Calculated properties

HfAl3 (I4/mmm, no. 139), freestanding 0.81-nm-thick (101)-oriented thin film, D0₂₂ structure, 9 atomic layers, Al-terminated on both faces with the cut 0.90 Å above the next Al layer, 300 K, current along [010] / PBEsol on rescaled r2SCAN geometries (remark: not checked against measurements; partly reconstructed from the ideal cut) / width-normalized ballistic conductance 3.58 G₀/nm / area-specific ballistic conductance G_bal/A 0.344 ×10¹⁵ S/m² / ballistic conductance per unit area relative to bulk 0.661 / conductivity relative to bulk at the same constant relaxation time 0.563
ZrSi2 (Cmcm), free-standing 0.84 nm thick (110) film, 14 atomic layers, both faces Si-terminated and cut 0.37 Å above the next Si layer, 300 K, current along [001] / r²SCAN (remark: not checked against measurements) / width-normalized ballistic conductance 4.14 G₀/nm / area-specific ballistic conductance G_bal/A 0.384 ×10¹⁵ S/m² / ballistic conductance per unit area relative to bulk 1.02 / conductivity relative to bulk at the same constant relaxation time 0.603
Ni (nickel) (Fm-3m, no. 225), freestanding 0.73-nm-thick (110)-oriented thin film, 6 atomic layers thick, [1-10] transport direction, T = 300 K / RPBE on rescaled PBEsol geometries (remark: not checked against measurements) / Sharvin conductance per unit width with EF shifted by -0.2 eV 13.6 G₀/nm / Sharvin conductance per unit width with EF shifted by -0.1 eV 14.0 G₀/nm / Sharvin conductance per unit width with EF shifted by +0.1 eV 14.6 G₀/nm / Sharvin conductance per unit width with EF shifted by +0.2 eV 14.5 G₀/nm
IrAl3 (P6_3/mmc, no. 194), freestanding 0.39-nm-thick (0001)-oriented thin film, 3 atomic planes, both surfaces ending in Al 1.32 Å above the adjacent Al/Ir plane as cut, [11-20] transport direction, at 300 K / PBEsol on rescaled r2SCAN geometries (remark: not checked against measurements; very sensitive to the Fermi level; run without spin, though it may be magnetic) / width-normalized ballistic conductance 3.59 G₀/nm / area-specific ballistic conductance G_bal/A 0.720 ×10¹⁵ S/m² / ballistic conductance per unit area relative to bulk 2.68 / conductivity relative to bulk at the same constant relaxation time 1.31
NbAs (niobium arsenide) (I4_1md, no. 109), freestanding 1.73-nm-thick (100)-oriented thin film, 10 atomic layers thick, [001] transport direction, T = 300 K / RPBE on rescaled r2SCAN geometries (remark: not checked against measurements; functionals differ widely on its moments; very sensitive to the Fermi level) / Sharvin conductance per unit width with EF shifted by -0.2 eV 2.88 G₀/nm / Sharvin conductance per unit width with EF shifted by -0.1 eV 2.11 G₀/nm / Sharvin conductance per unit width with EF shifted by +0.1 eV 3.21 G₀/nm / Sharvin conductance per unit width with EF shifted by +0.2 eV 3.38 G₀/nm
AuAl2 (purple plague) (Fm-3m, no. 225), freestanding 2.34-nm-thick (110)-oriented thin film, 11 atomic layers thick, [001] transport direction, T = 300 K / PBEsol + non-self-consistent spin-orbit coupling on rescaled r2SCAN geometries (remark: not checked against measurements) / width-normalized ballistic conductance 13.3 G₀/nm / area-specific ballistic conductance G_bal/A 0.441 ×10¹⁵ S/m² / ballistic conductance per unit area relative to bulk 0.667 / conductivity relative to bulk at the same constant relaxation time 0.384
Pt2Si (I4/mmm), free-standing 3.08 nm thick (001) film, 21 atomic layers, both faces Si-terminated, 300 K, current along [110] / RPBE on rescaled r2SCAN geometries (remark: not checked against measurements) / Sharvin conductance per unit width with EF shifted by -0.2 eV 16.1 G₀/nm / Sharvin conductance per unit width with EF shifted by -0.1 eV 14.8 G₀/nm / Sharvin conductance per unit width with EF shifted by +0.1 eV 14.5 G₀/nm / Sharvin conductance per unit width with EF shifted by +0.2 eV 14.4 G₀/nm
Ru (ruthenium) (P6_3/mmc, no. 194), freestanding 0.68-nm-thick (11-20)-oriented thin film, 5 atomic planes, ordered array of 5 O adatoms per nm² on the upper surface, at 300 K, current flow in the [0001] direction / RPBE on rescaled r2SCAN geometries (remark: not checked against measurements; functionals differ widely on its moments) / Sharvin conductance per unit width with EF shifted by -0.2 eV 7.33 G₀/nm / Sharvin conductance per unit width with EF shifted by -0.1 eV 7.50 G₀/nm / Sharvin conductance per unit width with EF shifted by +0.1 eV 8.25 G₀/nm / Sharvin conductance per unit width with EF shifted by +0.2 eV 8.10 G₀/nm
Pt (platinum) (Fm-3m, no. 225), freestanding 1.13-nm-thick (111)-oriented thin film, 5 atomic planes, ordered array of 7.5 H adatoms per nm² on the upper surface, at 300 K, current flow in the [1-21] direction / PBEsol + non-self-consistent spin-orbit coupling (remark: not checked against measurements) / Sharvin conductance per unit width with EF shifted by -0.2 eV 21.0 G₀/nm / Sharvin conductance per unit width with EF shifted by -0.1 eV 22.4 G₀/nm / Sharvin conductance per unit width with EF shifted by +0.1 eV 17.3 G₀/nm / Sharvin conductance per unit width with EF shifted by +0.2 eV 16.1 G₀/nm
TaAs (I41md), free-standing 2.93 nm thick (001) film, 20 atomic layers, unlike faces with the top one Ta-terminated, 300 K, current along the less conductive in-plane <100> axis / PBEsol on rescaled r2SCAN geometries (remark: not checked against measurements) / Sharvin conductance per unit width with EF shifted by -0.2 eV 12.2 G₀/nm / Sharvin conductance per unit width with EF shifted by -0.1 eV 11.1 G₀/nm / Sharvin conductance per unit width with EF shifted by +0.1 eV 6.07 G₀/nm / Sharvin conductance per unit width with EF shifted by +0.2 eV 5.21 G₀/nm
TiAl (titanium aluminide) (P4/mmm, no. 123), freestanding 1.39-nm-thick (111)-oriented thin film, slab of 6 atomic layers, T = 300 K, current in the [1-10] direction, Miller indices based on the 4-atom cell / r²SCAN (remark: not checked against measurements; a lower magnetic state may have been missed; magnetic here, unlike the bulk, perhaps spuriously) / width-normalized ballistic conductance 8.30 G₀/nm / area-specific ballistic conductance G_bal/A 0.464 ×10¹⁵ S/m² / ballistic conductance per unit area relative to bulk 0.551 / conductivity relative to bulk at the same constant relaxation time 0.431 / ratio of majority-spin to total ballistic conductance 43 %
TaSi2 (tantalum disilicide) (P6_222, no. 180), freestanding 0.43-nm-thick (10-11)-oriented thin film, [11-2-3] transport at 300 K, 11-atomic-layer slab with two Si-terminated surfaces, each cleaved 0.67 Å above the underlying Si layer / RPBE on rescaled r2SCAN geometries (remark: not checked against measurements; functionals differ widely on its moments) / Sharvin conductance per unit width with EF shifted by -0.2 eV 1.89 G₀/nm / Sharvin conductance per unit width with EF shifted by -0.1 eV 1.91 G₀/nm / Sharvin conductance per unit width with EF shifted by +0.1 eV 1.63 G₀/nm / Sharvin conductance per unit width with EF shifted by +0.2 eV 1.12 G₀/nm